Q: What does DFT-r2SCAN give for V2WRh9 in R-3m?
A: The net magnetic moment μ is 0.0 μB per atom.

Q: What does DFT-PBE give for ordered Cs₁.₅KNa₀.₅Sb in P2/m, monoclinic?
A: The average volume per atom is 48 Å³ per atom.

Q: What does DFT-HSE06 give for Li2SrGeO4 in Pmn21?
A: The net magnetic moment μ is 0.0 μB per atom.

Task: estimate the DFT-r2SCAN result for B₂CoY in Pnma, orthorhombic (ISPIN = 1).
Answer: average volume per atom 11 Å³ per atom